DFT results

HSE06 hybrid DFT run on wurtzite gallium mononitride (space group P6₃mc, hexagonal), defect pair of substitutional Be on the Ga site and substitutional Be on the Ga site, charge -1, spin 1/2, about Cs symmetry, nucleus: N with 4 Ga at 1.94 to 1.96 Å, 3.0 Å from the atom with the most spin, mean of 2 alike finished: a_iso(¹⁴N) = 3.70 MHz, axial part b of the ¹⁴N hyperfine interaction (A∥ = a_iso + 2b) = 1.79 MHz, ¹⁴N nuclear quadrupole coupling constant = -0.11 MHz, asymmetry parameter η = 0.72, ∫(ρ↑ − ρ↓) dV over the atom's Voronoi cell = 0.030 electrons, local s-channel spin population (PAW-sphere projection) = 0.002 electrons
PBEsol on HSE06 geometries run on hexagonal boron nitride, defect pair of substitutional Al on the B site and substitutional Be on the B site, at the measured lattice, charge +1, spin 1, about C1 symmetry, nucleus: N with 2 B at 1.42 to 1.44 Å and 1 Al at 1.78 Å, 2.83 Å from the atom with the most spin finished: a_iso(¹⁴N) = 1.49 MHz, axial part b of the ¹⁴N hyperfine interaction (A∥ = a_iso + 2b) = 4.10 MHz, ¹⁴N nuclear quadrupole coupling constant = -1.77 MHz, ∫(ρ↑ − ρ↓) dV over the atom's Voronoi cell = 0.167 electrons